DFT results

formula  space group  case  functional  remark  result  observed
hcp Cu  P6<sub>3</sub>/mmc  -  r2SCAN  -  density of states within about 0.2 eV of the Fermi level 0.308 states/eV per atom; mean Fermi velocity 10.48 10⁵ m/s; shear modulus (Hill average) 56.62 GPa; Young's modulus (Hill average) 152.1 GPa; elastic constant C12 137.9 GPa; elastic constant C13 100.0 GPa  Cu (Fm-3m): shear modulus 45 GPa (291 K), Young's modulus 124 GPa (bulk)
Ta2Pd  I4/mcm  on the lattice of Ta2Ni  optB86b-vdW  -  density of states within about 0.2 eV of the Fermi level 0.925 states/eV per atom  -
WTi2SiC4  P3m1  -  r2SCAN  -  density of states within about 0.2 eV of the Fermi level 0.303 states/eV per atom  -
LaSrO<sub>4</sub>  Cm  (100)-plane biaxial strain: +2.25%, cell clamped out of plane  r2SCAN  doubtful: the average over energy may be far from the value at the Fermi level itself, and can even change the other way  density of states within about 0.2 eV of the Fermi level 1.147 states/eV per atom  -